DFT results

| Crystal | Case | Theory | Remark | Result |
|---|---|---|---|---|
| layer of Cl adatoms on the Si-terminated (10-11) surface of hexagonal MoSi2 | A = 1.07 nm² | optB88-vdW//rev-vdW-DF2 | not checked against measurements; the surface itself rearranges | average formation energy per adsorbed species at 5.6 per square nanometre, relative to Cl2 in the gas phase -2.01 eV; average formation energy per adsorbed species at 7.5 per square nanometre, relative to Cl2 in the gas phase -1.94 eV; average formation energy per adsorbed species at 9.4 per square nanometre, relative to Cl2 in the gas phase -1.80 eV |
| a single Ag adatom at a close-packed step of Mo(110) | - | r²SCAN+rVV10 | the slab's magnetism may be an artefact | E(step foot) − E(terrace) -0.467 eV |
| single-layer SnS sheet with the SnS-type lattice | zigzag strain: +4%, armchair axis: fixed, ions relaxed, initial structure: polar | r²SCAN | not checked against measurements | normal component of the 2D stress tensor along armchair (tension-positive convention) 0.58 N/m; σ_zigzag (2D, tension positive) 1.42 N/m |
| substrate-free ZrO2 film with a thickness of 8 cation layers, cut parallel to the (011) plane of the polar Pca21 crystal | 1 × (2 Cl in place of one O) on each side of the 38 Å² cell, polar c-axis, sides named by the as-cut polarization direction | r²SCAN+rVV10 | not checked against measurements; the film left that phase as it relaxed, and what it became depends on the search | average Bader charge on the cations of cation plane 7, counting from the surface with positive polarization charge 2.67 e; average Bader charge on the cations of cation plane 8, counting from the surface with positive polarization charge 2.60 e |
| reaction Ta(CH3)3Cl2(g) + 2 SiCl4(g) + 13/2 H2(g) → TaSi2(s) + 3 CH4(g) + 10 HCl(g) | - | optB88-vdW//rev-vdW-DF2 | this method missed its lab check, putting depositions too far uphill | ΔE_elec of reaction 4.52 eV; Gibbs reaction energy at 200 °C, all gases at 1 bar each 2.45 eV; Gibbs reaction energy at 300 °C, all gases at 1 bar each 1.96 eV; Gibbs reaction energy at 400 °C, all gases at 1 bar each 1.49 eV |
| a single Ru adatom at an A step (with a square microfacet) of Cu(111) | - | r²SCAN+rVV10 | the adatom is metastable, as it's lower once it enters or rearranges the surface | dNN(Cu) at the step foot 2.46 angstrom; Bader net atomic charge at the bottom of the step -0.02 e; Hirshfeld spin moment, absolute value, at the step's foot 2.03 μ_B |
| rutile cell of 8 TiO2 formula units with substitution of 1 Nd for Ti and 1 F for O | lowest-energy arrangement identified, unstressed, P1, a ≤ b in the ideal rutile setting, single-domain constant-strain response at 0 K | r²SCAN+rVV10 with PBEsol's Born charges and ε∞ | this method missed its lab check; the rutile cell is partly reconstructed; the cell is polar, so this may be a frozen ferroelectric's response; undoped rutile TiO2 comes out much too soft | smallest eigenvalue of the static dielectric tensor 14.6; middle eigenvalue of the static dielectric tensor 48.7; largest principal zero-frequency dielectric constant 53.7 |
| BH3/Rh(111) | - | optB88-vdW//rev-vdW-DF2 | the same calculation in rev-vdW-DF2 missed its lab check on binding energies | free energy of adsorption with harmonic vibrational contributions at 200 °C and 10 Pa -1.30 eV; free energy of adsorption with harmonic vibrational contributions at 300 °C and 10 Pa -1.05 eV; free energy of adsorption with harmonic vibrational contributions at 400 °C and 10 Pa -0.80 eV |